r2SCAN+U predicts that SnMoF₅ in #15 has a Curie Weiss temperature of -16 K.
r²SCAN gives ZnMnTe₂ in #160 a Curie Weiss temperature of -397 K.
r²SCAN gives Hf4VN4 in I4/m a Curie Weiss temperature of 558 K.
r2SCAN+U predicts that Y₃MoO₆ in #148 has a Curie Weiss temperature of -2.8 K.
r2SCAN+U gives Mn₆O₇F₅ in #38 a Curie Weiss temperature of -97 K.
r²SCAN predicts that TaVIr2 in P4/mmm (remark: With all its spins parallel, the crystal lies 10 meV per spin above this order in r2SCAN, which is far more than in the model. So its spins don't follow the model, and none of these values can be relied on) has a Curie Weiss temperature of 254 K.
r2SCAN+U gives Sr2CeMnO6 in P21/c a Curie Weiss temperature of -39 K.
r2SCAN+U gives La4Co3RuO12 in P-1 (remark: Some of its fitted couplings may be false, so none of these values can be relied on) a Curie Weiss temperature of 102 K.